DFT results

We ran ωB97M-V/SMD//B3LYP-D4 with no outer waters on the aqueous conversion of [In(HS)(H2O)5]²⁺ (distorted octahedral, singlet) to [In(HS)(H2O)6]²⁺ (pentagonal bipyramidal, singlet) (balanced by liquid water; ligand, in any protonation state: sulfide) (remark: not checked against measurements) and found that its standard Gibbs energy difference (products − reactants) at 25 °C is 16.3 kJ mol⁻¹.
When the Si vacancy in zinc-blende GeSi (an ordered alloy, charge +1, spin 1/2, about C3v symmetry, nucleus: Si with 4 Ge at 2.40 to 2.41 Å, 9.82 Å from the atom with the most spin, mean of 3 alike) is calculated with hybrid DFT (HSE06) (remark: sensitive to the k-mesh), the net unpaired spin inside the atomic Voronoi polyhedron is 0.006 electrons and the l = 1 component of the spin population in the atom's PAW sphere is 0.003 electrons.
We ran r2SCAN+rVV10 on the reaction Si-N + H2S → Si-SH + H-N of one molecule with one Si-N bond in hydrogenated amorphous silicon carbonitride (SiCN:H) with 39% H (modelled as Si36N22C28H54) (at one 1.75 Å bond picked as typical, with the attacked Si bonded to 1 N and 3 C, and the leaving N to 3 Si at angles of 119° and 143° to the bond) (remark: the glass is a bond-switching model) and found that its ZPVE contribution to the reactant-complex energy (w.r.t. the infinitely separated molecule and glass) is 0.07 eV, its ZPE correction to the barrier measured from the separated reactants (free gas and empty glass) is 0.00 eV and its zero-point energy correction to the reaction energy (relative to the free gas and the empty glass) is 0.14 eV.
When the reaction cyclo[CH2CH2CH2CH2CH]* → cyclo[CH2CH2CH2CHCH]* + H* on Si-terminated hexagonal MoSi2(10-11) is calculated with harmonic transition-state theory on optB88-vdW//rev-vdW-DF2 (remark: the same calculation in rev-vdW-DF2 missed its lab check on barriers), the log10 of the forward rate constant in s⁻¹ at 200 °C is -1.0, the log10 of the forward rate constant in s⁻¹ at 300 °C is 1.4, the log10 of the forward rate constant in s⁻¹ at 400 °C is 3.0 and the log10 of the backward rate constant in site⁻¹ s⁻¹ at 300 °C and unit coverages is -0.5.
When gaseous Sb(OEt)3⁺ (doublet, rearranged, cation of: triethoxoantimony) is calculated with ωB97X-D3(BJ), the Hirshfeld charge on Sb is 0.82 e and the net Hirshfeld spin population at the Sb site is 0.04.
We ran rev-vdW-DF2//r2SCAN+rVV10 on AlN(10-10), with one OH on each top Al and one H on each top N, after replacing 1.1 OH per nm² by Cl (0.93 nm² cell) (remark: the starting surface has a lower form) and found that its change in vacuum level on surface modification, aligned to the potential in the slab interior is 0.33 eV.
We ran RPBE on rescaled rev-vdW-DF2 geometries on Cu(110) with one Cu atom 2.5 Å below the surface replaced by Mg (remark: the same calculation in rev-vdW-DF2 missed its lab check on pure metals) and found that its E_f(Mg_Cu) with respect to solid Mg and Cu is -0.18 eV and its segregation energy relative to the equivalent site 3.7 Å below the surface (negative if this site is favored) is -0.09 eV.
When the reaction MoCl5 → MoCl4* + Cl* at a full inhibitor layer of methanethiol (bound by MeSH → CH3S* + ½ H2; 8.1 per nm²), less one molecule per cell, on bare W(110) (1.48 nm² cell) is calculated with r2SCAN+rVV10 (remark: not checked against measurements; the reference layer relaxed to a lower form), the apparent barrier (transition state vs. separated reactants) is -1.48 eV and the shift of the transition-state energy by the inhibitor, inhibited less uninhibited surface, each at its best site is 5.28 eV.
We ran PBE0-D3(BJ)/SMD//B3LYP-D4 with 12 explicit outer waters on the ligand substitution [Cu(H2O)6]²⁺ + C6H5O⁻ ⇄ [Cu(C6H5O)(H2O)5]⁺ + H2O in aqueous medium (ligand, in any protonation state: phenolate) (remark: the same calculation in ωB97M-V/SMD missed its lab check; the method's mean absolute error on like measurements is 2.2 log units) and found that its log10 K_assoc at T = 25 °C is 4.7.
We ran rev-vdW-DF2 on CHOH adsorbed on Rh(111) precovered with 6.0 Cl per nm² (1.01 nm² cell) and found that its shortest adsorbate-to-substrate C–Rh bond distance is 1.88 Å, its C-H bond length of the adsorbed species is 1.10 Å, its C-O bond length of the adsorbed species is 1.31 Å and its O-H bond length of the adsorbed species is 0.99 Å.
When a defect pair of C-site O and Si-site As in 4H-CSi (in its lowest form at each charge) is calculated with hybrid DFT (HSE06) (remark: the pair may not be bound; its two charges lie on unlike sites or axes; not checked against measurements), the thermodynamic transition level ε(+3/+2) relative to the valence band maximum at a hydrostatic volumetric strain of -1.5% is 0.098 eV, the thermodynamic transition level ε(+3/+2) relative to the valence band maximum at a hydrostatic volumetric strain of +1.5% is 0.035 eV and the CTL (+3/+2) referenced to the valence band edge, -2% in-plane biaxial strain on (001) is 0.227 eV.
We ran HSE06 on r2SCAN geometries on an O atom (bonded to 2 Ga and 1 Zn; 2.87 Å from the defect) at an O vacancy (charge +2; the missing O was bonded to 1 In and 2 Zn; nearest metals In at 2.3 Å, Zn at 2.5 Å, Zn at 2.8 Å, Ga at 3.2 Å and Ga at 3.4 Å) in reduced-density amorphous InGaZnO4 (ρ = 4.75 g cm⁻³) (remark: such values missed their lab check; a learned potential made the glass) and found that its ¹⁷O quadrupolar coupling constant C_Q is 4.97 MHz.
We ran DFT (r2SCAN) on a W interstitial defect in HfO4Zr in P2_1, monoclinic (an ordered alloy) (remark: this charge state isn't settled) and found that its nearest-neighbor W-O distance (charge state +6) is 1.82 Å, its nearest-neighbor W-O distance (charge state +5) is 1.86 Å, its nearest-neighbor W-O distance (charge state +4) is 1.94 Å, its nearest-neighbor W-O distance (charge state +2) is 2.04 Å, its nearest-neighbor W-O distance (charge state +1) is 2.09 Å and its nearest-neighbor W-O distance (charge state 0) is 2.09 Å.
We ran HSE06//r2SCAN+rVV10 on (2×1)-reconstructed Si(100) with OH/H-capped dimers (one of each per dimer, every OH on the same side of the row) after OH→F exchange of 2.5 per nm² (1.18 nm² cell) (remark: r2SCAN+rVV10 missed its lab check on level shifts) and found that its valence band maximum of the slab's upper half relative to vacuum is -5.94 eV and its vacuum-referenced CBM projected on the upper half of the slab is -4.17 eV.
We ran rev-vdW-DF2 on the band of the O-H stretch of hydrogen-bonded OH bonded to two Hf (one mode per cell) at the reacting site after the step O-H* + SiMe3(NMe2) → O-SiMe3* + HNMe2 on HfO2(-111) (monoclinic, hydroxylated, terminal OH 2.3/nm², bridging OH 2.3/nm²) (1.3 nm² cell) (remark: the product may have lower forms) and found that its mean length of the bonds involved in the stretch is 1.004 Å.
When the gas-phase dissociative electron attachment e⁻ + TiMeF3 → TiF3⁻ + CH3 is calculated with r2SCAN-D4//ωB97X-D3(BJ) (remark: not checked against measurements), the thermochemical threshold Eth(0 K) is 1.67 eV.